Calculated properties

According to PET-OMat-S (machine-learned potential), rock-salt NY has a longitudinal wave velocity of the polycrystalline aggregate of 7.336 km/s, an aggregate shear-wave velocity V_S of 4.526 km/s and a Debye temperature from elastic constants of 606.2 K.

At the MACE-MPA-0 (machine-learned potential) level, In4As2PSb (I-4) shows a longitudinal wave velocity of the polycrystalline aggregate of 3.852 km/s, an aggregate shear-wave velocity V_S of 1.957 km/s and a Debye temperature from elastic constants of 209.5 K.

At the AM05 level, diamond cubic Si shows a longitudinal wave velocity of the polycrystalline aggregate of 8.704 km/s, an aggregate shear-wave velocity V_S of 5.178 km/s and a Debye temperature from elastic constants of 627.8 K. Experiment gives it a longitudinal speed of sound of 8.929 km/s (298 K, quasi-isotropic), a transverse speed of sound of 5.35 km/s (298 K, isotropic average from elastic moduli) and a Debye temperature of 645 K (cubic, single crystal).

According to DFT-PBE, Al2In4P2As3Sb (P1) has a longitudinal wave velocity of the polycrystalline aggregate of 4.481 km/s, an aggregate shear-wave velocity V_S of 2.498 km/s and a Debye temperature from elastic constants of 275.1 K.

According to PET-OMat-S (machine-learned potential), Al₂As₃B₃InSb₃ (Cm) has a longitudinal wave velocity of the polycrystalline aggregate of 4.517 km/s, an aggregate shear-wave velocity V_S of 2.502 km/s and a Debye temperature from elastic constants of 296.0 K.

According to DFT-PBE, AlAs₂In₂P (Cm) has a longitudinal wave velocity of the polycrystalline aggregate of 4.690 km/s, an aggregate shear-wave velocity V_S of 2.644 km/s and a Debye temperature from elastic constants of 293.5 K.

At the DFT-r2SCAN level, cubic AlAs shows a longitudinal wave velocity of the polycrystalline aggregate of 6.082 km/s, an aggregate shear-wave velocity V_S of 3.495 km/s and a Debye temperature from elastic constants of 407.2 K. As measured, it has a longitudinal speed of sound of 5.7 km/s (approximate, derived from GaAs/AlAs superlattice line frequencies with elastic model, along growth axis, Raman folded acoustic phonons) and a Debye temperature of 416 K (single crystal).

At the vdW-DF-cx level, zinc-blende CSi shows a longitudinal wave velocity of the polycrystalline aggregate of 12.18 km/s, an aggregate shear-wave velocity V_S of 7.709 km/s and a Debye temperature from elastic constants of 1149 K. Experimentally, it has a longitudinal speed of sound of 11.2 km/s (cubic) and a Debye temperature of 1200 K (3C). Experimentally, CSi (phase not stated) has a transverse speed of sound of 7.27 km/s (approximate).

According to DFT-r2SCAN, HfLa₂O₇Zr (Imma) has a longitudinal wave velocity of the polycrystalline aggregate of 6.508 km/s, an aggregate shear-wave velocity V_S of 3.632 km/s and a Debye temperature from elastic constants of 496.1 K.

According to GFN1-xTB (tight binding), ordered Al₀.₇₅Ga₀.₂₅Sb₀.₂₅As₀.₇₅ (R3m) has a longitudinal wave velocity of the polycrystalline aggregate of 4.322 km/s, an aggregate shear-wave velocity V_S of 2.354 km/s and a Debye temperature from elastic constants of 274.4 K.

At the DFT-PBEsol level, FeMoPt₂ (P4/mmm) shows a longitudinal wave velocity of the polycrystalline aggregate of 5.301 km/s, an aggregate shear-wave velocity V_S of 2.959 km/s and a Debye temperature from elastic constants of 405.5 K.

According to DFT-r2SCAN, ordered Zn₀.₇₅Cd₀.₂₅S₀.₇₅Se₀.₂₅ (Amm2) has a longitudinal wave velocity of the polycrystalline aggregate of 4.766 km/s, an aggregate shear-wave velocity V_S of 2.431 km/s and a Debye temperature from elastic constants of 290.6 K.

According to GFN1-xTB (tight binding), ordered In₀.₁Ga₀.₁Al₀.₈P (Pm) has a longitudinal wave velocity of the polycrystalline aggregate of 6.479 km/s, an aggregate shear-wave velocity V_S of 3.451 km/s and a Debye temperature from elastic constants of 409.0 K.

According to PET-MAD-S 1.6 (machine-learned potential), Sc (Fm-3m) has a longitudinal wave velocity of the polycrystalline aggregate of 4.947 km/s, an aggregate shear-wave velocity V_S of 2.607 km/s and a Debye temperature from elastic constants of 295.3 K. Experimentally, Sc (P63/mmc) has a longitudinal speed of sound of 5.57 km/s, a transverse speed of sound of 3.07 km/s and a Debye temperature of 360 K (low-temperature value).

According to PET-MAD-S 1.6 (machine-learned potential), Al₃Ga₂InP₆ (P31m) has a longitudinal wave velocity of the polycrystalline aggregate of 6.372 km/s, an aggregate shear-wave velocity V_S of 3.638 km/s and a Debye temperature from elastic constants of 434.6 K.

At the SevenNet-0 (machine-learned potential) level, ordered In₀.₈Ga₀.₂Sb₀.₆As₀.₄ (Cm) shows a longitudinal wave velocity of the polycrystalline aggregate of 3.291 km/s, an aggregate shear-wave velocity V_S of 1.602 km/s and a Debye temperature from elastic constants of 168.2 K.